First-principles data

Al2SeS in R3m, neutral point defect V(Al) (next to 1 Al and 3 Se), vs. pure elements, 28 atoms/cell by PBE+D3(BJ) → formation energy 2.6 eV
AlB2-type HfB2 in P6/mmm, (11-20) surface, 6.3 Å film by PBEsol → electron work function 4.3 eV [experimental value: HfB2 (P6/mmm): work function 3.83 eV]
Ga3Al2As4P in Cm by LDA → density ρ 4.535 g/cm3, nearest-neighbor distance averaged over all atoms 2.399 Å, cell length a 13.09 Å, lattice parameter b 3.948 Å, cell length c 9.668 Å, angle β between the conventional lattice vectors a and c 119.5 °
Ge3C in P3m1, neutral Ge vacancy (site 6 of 6), 32-atom cell, C-rich by PET-OMAD-S (machine-learned potential) → formation energy 0.7 eV
BAs in P3m1 by LDA (remark: doubtful) → hole conductivity effective mass (directional harmonic mean) 0.282 mₑ
Bi2AsSbSe3Te3, two-dimensional structure by PBEsol → nearest-neighbor distance averaged over all atoms 2.805 Å, separation of the outermost nuclei along the surface normal 7.319 Å, cell length a 4.102 Å, lattice parameter b 7.163 Å, average distance between Bi and its 6 nearest neighbours 3.060 Å, average distance between As and its 6 nearest neighbours 2.832 Å
ScFeRh in Imma by PBE → cell length a 4.828 Å, lattice parameter b 5.384 Å, cell length c 7.145 Å, density ρ 7.285 g/cm3, nearest-neighbor distance averaged over all atoms 2.616 Å, average distance between Fe and its 6 nearest neighbours 2.499 Å
In2AlP2As in P3m1, point defect Ge(P) (next to 3 Al and 1 In), substitution level 1/8 by PET-OMat-S (machine-learned potential) → substitution energy 1.3 eV